{"compound": "tetragonal Zr3PbO8", "space_group": "I-42m, #121", "system": "neutral Zr vacancy (V(Zr)) (8-fold site), 24-atom cell, from the pure elements", "method": "SevenNet-0+D3(BJ) (machine-learned potential)", "defect formation enthalpy ΔHf [eV]": 14.75}
{"compound": "orthorhombic Ti3AsN", "space_group": "Cmcm, #63", "system": "neutral N-on-As antisite (N(As)), 30-atom cell, from the pure elements", "method": "OFR2", "remark": "doubtful: it includes the strain energy of another functional's geometry", "defect formation enthalpy ΔHf [eV]": 1.01}